First-principles data

Calculations on the initial uptake of methylsilane with no inhibitor on bare Si(100), with buckled dimers (p(2×2)) versus amorphous Si2N2O with 1.7 NH2, 3.4 OH and 3.4 NH per nm² (partial pressure of the precursor: 10 Pa) with transition-state theory on rev-vdW-DF2//r2SCAN+rVV10 (no better than guessing on published processes) (remark: this method missed its lab check on sticking probabilities; first steps on ideal surfaces, not a film's selectivity; one patch of a glass that a learned potential made; the slab has a lower form; this approach missed its lab check on selectivity; uptake on bare Si may be too low) yield a log10[r_uptake(bare Si)/r_uptake(Si2N2O)] at 400 °C of 8.5 and a log10[r_uptake(bare Si)/r_uptake(Si2N2O)] at 500 °C of 7.1.